DFT results

PBE run on α-BeSO₄ finished: calculated electronic band gap = 7.14 eV